{"formula": "zirconium titanium molybdenum carbide Zr2TiMoC4", "sg": "#2", "case": "Ge substituting for C (next to 2 Mo, 1 Ti and 3 Zr), sublattice concentration 1/16", "xc": "LDA", "DOS near EF (about ±0.4 eV) [states/eV per atom]": 0.330}
{"formula": "ZnTe (zinc telluride)", "sg": "#136", "xc": "r²SCAN+SOC", "remark": "doubtful: it includes the strain energy of another functional's geometry", "heat of formation [eV per atom]": -0.50, "lab value": "ZnTe (F-43m): formation enthalpy -28.5 kcal/mol (298 K)"}
{"formula": "VPd11 intermetallic", "sg": "#65", "case": "(010) face, 5.8 Å thick film", "xc": "PBEsol", "specific surface energy [J/m²]": 1.86}
{"formula": "Sr8Ag intermetallic", "sg": "#139", "case": "(001) face, 6.6 Å thick film", "xc": "HSE06", "remark": "doubtful: the k-mesh, or the interpolation on it, may be too coarse", "E_vac − EF [eV]": 2.58}
{"formula": "In2AlAs2Sb", "sg": "I-4m2", "case": "(100) surface, 4.3 Å film", "xc": "HISS+SOC", "ionization energy [eV]": 5.35}
{"formula": "MgLa2MoO6", "sg": "R-3", "case": "Hf substituting for La, 1 in 6", "xc": "r2SCAN", "remark": "doubtful", "DOS near EF (about ±0.4 eV) [states/eV per atom]": 0.233, "degree of spin polarisation around EF [%]": 99.97, "total magnetization of the cell [Bohr magnetons]": 7, "maximum local spin moment [Bohr magnetons]": 1.850}
{"formula": "platinum gallium germanide PtGaGe", "sg": "#216", "case": "(110) face, 4.2 Å thick film", "xc": "optB86b-vdW", "remark": "doubtful", "E_vac − EF [eV]": 4.76}
{"formula": "ordered RbAgSe0.5Te0.5", "sg": "#187", "xc": "AM05", "calculated highest occupied to lowest unoccupied eigenvalue gap [eV]": 0.041}
{"formula": "YCuOSe", "sg": "P4/nmm", "case": "(100) surface, 3.8 Å film", "xc": "r²SCAN+D3(BJ)-ATM", "conduction band minimum below the vacuum level [eV]": 2.91}
{"formula": "PbCN2 (lead cyanamide)", "sg": "#62", "case": "nanosheet, layer number N = 1", "xc": "r²SCAN+rVV10", "calculated min. direct gap [eV]": 2.651}
{"formula": "PdCu2Sn2 intermetallic", "sg": "#187", "xc": "PBEsol", "DOS near EF (about ±0.2 eV) [states/eV per atom]": 0.281, "shear modulus (VRH average) [GPa]": 31.46, "E_Hill [GPa]": 86.26, "C11 [GPa]": 158.1, "C12 [GPa]": 114.1, "C13 [GPa]": 57.76}
{"formula": "PtCuZn3 intermetallic", "sg": "#15", "case": "(001) face, 6.5 Å thick film", "xc": "r2SCAN", "E_vac − EF [eV]": 4.69}
{"formula": "BaIr2Ga3 intermetallic", "sg": "#63", "case": "In substituting for Ga (6-fold site), sublattice concentration 1/12", "xc": "LDA", "DOS near EF (about ±0.4 eV) [states/eV per atom]": 0.432}
{"formula": "barium copper silicide BaCu2Si", "sg": "#59", "xc": "r²SCAN+SOC", "remark": "doubtful: it includes the strain energy of another functional's geometry", "heat of formation [eV per atom]": -0.29}
{"formula": "Sr2GeNAs", "sg": "P21/m", "xc": "HSE06", "volume per atom [Å³/atom]": 23.6}
{"formula": "Pb7Se4Te3", "sg": "Cm", "case": "neutral Se-on-Pb antisite (site 2 of 7), 42-atom cell", "xc": "HSE06", "mean radial displacement of the defect's first coordination shell (positive outward) [Å]": 0.049, "largest displacement of a host atom [Å]": 0.187}